First-principles data

According to AM05, Ru₃PtNi₃Ge₄ in P3m1, no. 156 has an average DOS within approximately ±0.4 eV of the Fermi level of 0.738 states/eV per atom.
According to HSEsol, a neutral Mg-on-Zr antisite in MgZr2Sn in I4/mmm (36-atom cell) has an average DOS within approximately ±0.4 eV of the Fermi level of 0.515 states/eV per atom.
According to DFT-PBEsol, a neutral missing Sm atom (VSm) in SmBi₂O₄Br in P4/mmm, no. 123 (32-atom cell) has an average DOS within approximately ±0.4 eV of the Fermi level of 0.556 states/eV per atom, a near-EF spin polarization of 85.81 %, a net spin magnetic moment per cell of 12 μB and a maximum local spin moment of 4.687 μB.
According to DFT-r2SCAN, La₂Pt₃ZnSn₄ in P-4m2, no. 115 has an average DOS within approximately ±0.4 eV of the Fermi level of 0.378 states/eV per atom.
At the r2SCAN+SOC level, substitutional Al on the Si site (AlSi) (site 1 of 6) in SnSi₆C₄Ge₃ in P1, no. 1 (1 in 18) shows an average DOS within approximately ±0.4 eV of the Fermi level of 0.101 states/eV per atom.
According to DFT (LDA), substitutional Sn on the Ti site (SnTi) (site 1 of 2) in Ti₄BiN₂S in P-6m2, no. 187 (1 in 16) has an average DOS within approximately ±0.4 eV of the Fermi level of 0.546 states/eV per atom.
According to r2SCAN+SOC, substitutional Be on the Ge site (BeGe) in Hf₂Ge in I4/mcm, no. 140 (12.5% Be) has an average DOS within approximately ±0.4 eV of the Fermi level of 0.546 states/eV per atom.
According to DFT-HSE06, a neutral missing Ni atom (VNi) in Zr₄NiGa in I422, no. 97 (24-atom cell) has an average DOS within approximately ±0.4 eV of the Fermi level of 0.834 states/eV per atom.
At the DFT-r2SCAN level, a neutral missing C atom (VC) (site 4 of 6) in Hf₇TaC₆N₂ in Cm, no. 8 (48-atom cell) shows an average DOS within approximately ±0.4 eV of the Fermi level of 0.183 states/eV per atom.
According to DFT-HSE06, substitutional F on the O site (FO) (3-fold site) in EuTaO₄ in C2/c, no. 15 (1 in 16) has an average DOS within approximately ±0.4 eV of the Fermi level of 0.214 states/eV per atom, a near-EF spin polarization of 100 %, a net spin magnetic moment per cell of 25 μB and a maximum local spin moment of 6.341 μB.
At the DFT-HSE06 level, substitutional Sb on the Ge site (SbGe) (next to 2 Ge and 2 Sn) in ordered Sn₀.₃₇₅Ge₀.₆₂₅ in P-4m2, no. 115 (1 in 20) shows an average DOS within approximately ±0.4 eV of the Fermi level of 0.122 states/eV per atom.
According to DFT (LDA), rock-salt InTe has an average DOS within approximately ±0.4 eV of the Fermi level of 0.451 states/eV per atom.
At the DFT-PBEsol level, substitutional Ni on the Mn site (NiMn) in Ti₃MnFe₂ in P4/mmm, no. 123 (1 in 4) shows an average DOS within approximately ±0.4 eV of the Fermi level of 0.559 states/eV per atom, a net spin magnetic moment per cell of 0.000 μB and a maximum local spin moment of 0.000 μB.
At the HISS level, Ir3Co11 in P-6m2 (remark: doubtful: the cell isn't fully relaxed) shows an average DOS within approximately ±0.4 eV of the Fermi level of 0.301 states/eV per atom, a near-EF spin polarization of -20.13 % and a maximum local spin moment of 2.471 μB.
According to HISS, substitutional Cu on the Au site (CuAu) (next to 11 Au and 1 Ti) in TiAu₈ in I4/mmm, no. 139 (1 in 24) has an average DOS within approximately ±0.4 eV of the Fermi level of 0.399 states/eV per atom.
At the DFT-r2SCAN level, substitutional N on the C site (NC) (site 2 of 2) in Si₄C₃Ge in Pmm2, no. 25 (1 in 12) shows an average DOS within approximately ±0.4 eV of the Fermi level of 0.084 states/eV per atom.
At the DFT-PBEsol level, substitutional Sn on the Ga site (SnGa) in Co₇Ga in Fm-3m, no. 225 (1 in 4) shows an average DOS within approximately ±0.4 eV of the Fermi level of 1.382 states/eV per atom, a near-EF spin polarization of -55.17 %, a net spin magnetic moment per cell of 39.25 μB and a maximum local spin moment of 1.570 μB.
According to DFT-PBEsol, a neutral missing Ba atom (VBa) (18-fold site) in Ba₃Au₉Sn₂ in C2/m, no. 12 (28-atom cell) has an average DOS within approximately ±0.4 eV of the Fermi level of 0.384 states/eV per atom.
At the DFT-r2SCAN level, substitutional Al on the Mn site (AlMn) in BaMn₂PAs in I4mm, no. 107 (1 in 10) (remark: doubtful: the cells may be in different spin or electronic states, so their differences needn't come from the stated change) shows an average DOS within approximately ±0.4 eV of the Fermi level of 0.508 states/eV per atom.
According to DFT-PBEsol, a neutral V vacancy in VRuCoNi in Pmmm (32-atom cell) has an average DOS within approximately ±0.4 eV of the Fermi level of 1.115 states/eV per atom, a near-EF spin polarization of -4.62 %, a net spin magnetic moment per cell of 6.46 μB and a maximum local spin moment of 0.665 μB.
According to optB88-vdW, Te substituting for S (site 3 of 3) in Ta2WS5Se in Cm (1 in 20) has an average DOS within approximately ±0.4 eV of the Fermi level of 0.536 states/eV per atom.
At the MS1 level, a neutral Ti-on-Ru antisite (next to 8 Ru and 4 Ti) in TiNbRu6 in P4/mmm (32-atom cell) shows an average DOS within approximately ±0.4 eV of the Fermi level of 1.087 states/eV per atom.
At the optB88-vdW level, CoCuAu₄Sn₈ in P-1, no. 2 shows an average DOS within approximately ±0.4 eV of the Fermi level of 0.433 states/eV per atom.
According to DFT-HSE06, Mg₂YPd₅ in I4/mmm, no. 139 has an average DOS within approximately ±0.4 eV of the Fermi level of 0.264 states/eV per atom.
According to vdW-DF3-opt1, substitutional Sn on the Nb site (SnNb) (site 2 of 2) in Ti₂WNb₂C₅ in R3m, no. 160 (1 in 8) (remark: doubtful: the cells may differ in a second way, such as a distortion that only some of them made, so their differences needn't come from the stated change) has an average DOS within approximately ±0.4 eV of the Fermi level of 0.321 states/eV per atom.
According to mTASK, Rh₂PdZn₃ in P4/mmm, no. 123 has an average DOS within approximately ±0.4 eV of the Fermi level of 0.418 states/eV per atom.
At the DFT-r2SCAN level, substitutional Ta on the Ge site (TaGe) in MnGaGe in P4/nmm, no. 129 (1 in 8) shows an average DOS within approximately ±0.4 eV of the Fermi level of 0.463 states/eV per atom, a near-EF spin polarization of -21.89 %, a net spin magnetic moment per cell of 23.94 μB and a maximum local spin moment of 3.520 μB.
According to HSE06+D3(BJ), a neutral Mo vacancy (next to 3 S and 3 Se) in Ti2Mo2S5Se3 in P3m1 (36-atom cell) has an average DOS within approximately ±0.4 eV of the Fermi level of 0.239 states/eV per atom.
According to vdW-DF3-opt2, Sc₃RhZn₈ in Cm, no. 8 has an average DOS within approximately ±0.4 eV of the Fermi level of 0.535 states/eV per atom.
At the DFT-PBEsol level, Ta2WO6 in C2/m shows an average DOS within approximately ±0.4 eV of the Fermi level of 0.524 states/eV per atom.
At the MS0 level, substitutional In on the Mg site (InMg) in BaMgAg in Pnma, no. 62 (1 in 8) shows an average DOS within approximately ±0.4 eV of the Fermi level of 0.650 states/eV per atom.
At the SOGGA level, a neutral Hf vacancy in Hf2CSi in P63/mmc (32-atom cell) shows an average DOS within approximately ±0.4 eV of the Fermi level of 0.303 states/eV per atom.